crystal; space group; system; theory; remark; result
rhombohedral C5MoZr4; R-3m; temperature: 1600; PET-MAD; -; difference between the largest and the smallest expansion along the cell's axes, from 300 K to 1600 K, in dynamics under a universal potential 0.7 10⁻⁶/K
(10-11)-oriented hexagonal N2SnTi3 surface; P63/mmc; -; DFT-r2SCAN; -; surface energy 1.4 J/m2
SrGaGe; P63/mmc; -; DFT-r2SCAN; -; volume 25 Å³/atom
orthorhombic Cu3IrLa2; Pmmn; -; DFT-r2SCAN; -; volume 21 Å³/atom
hexagonal BHf9Mo4; P63/mmc; -; DFT-r2SCAN; -; formation energy -0.2 eV/atom
orthorhombic Cu2SnY2; Cmmm; -; RPBE; -; "adsorption energy of H by RPBE -0.619 eV; adsorption energy of CO by RPBE -1.13 eV; adsorption energy of H less that of CO by RPBE 0.51 eV"
tetragonal Ca47O16Sn16Ti; I4/mmm; -; DFT-r2SCAN; -; formation energy -1.8 eV/atom
B1 lanthanum monobismuthide; -; non-spin-polarized; DFT-r2SCAN; -; volume 37 Å³/atom
Ta2Cr3Si; P63/mmc; (10-10) surface, slab: large; DFT-r2SCAN; -; adsorption energy of O by r2SCAN -3.051 eV
Mn6FeZnN2; P4/mmm; (001) surface; DFT-r2SCAN; -; adsorption energy of whole H2 in r2SCAN -0.06 eV
monoclinic CdTe3Zn2; Cc; -; r²SCAN+rVV10; -; energy of the cheapest swap of two unlike atoms 0.03 eV
hexagonal BeK6O4; P63mc; -; r²SCAN+rVV10; -; bulk modulus 44 GPa
PrHI2; R3m; -; DFT-HSE06; 4f levels left out; "calculated least direct gap 4.02 eV; calculated band gap with spin-orbit coupling 3.62 eV"
tetragonal Be7CrSb16Sn8; I-4; -; HSEsol; -; volume 28 Å³/atom
rhombohedral MgN2Ti; R-3m; -; r²SCAN+rVV10; -; magnetic moment 0.0 μB/atom
hexagonal Hf2N3Ti; P63/mmc; -; DFT-r2SCAN; -; formation energy -1.8 eV/atom
CaLaMnNbO6; Pc; -; r²SCAN+U; -; "density 5.48 g/cm³; energy above competing phases -14 meV/atom"
orthorhombic MgO4Ru; Cmmm; -; DFT-r2SCAN; -; "shear modulus 78 GPa; Young's modulus 201 GPa"
tetragonal Ce3Cr2N6; I4/mmm; -; DFT-r2SCAN; -; volume 13 Å³/atom
(105)-oriented tetragonal AlGa2Ge5Ti4 surface; I-4m2; -; DFT-PBEsol; -; surface energy 1.7 J/m2
hexagonal PbPt; -; -; r²SCAN with the RPA's correction; -; mean energy of a set of vacancies with the RPA's correction 1.42 eV
cubic Au2La4O; Fd-3m; -; DFT-r2SCAN; -; magnetic moment 0.0 μB/atom
tetragonal In2O6Sr3; I4/mmm; -; r²SCAN, without spin-orbit coupling, over all directions; -; electron effective mass 0.35 m_e
MnFeCo2P2; Pmc21; -; DFT-r2SCAN; -; magnetic moment 0.9 μB/atom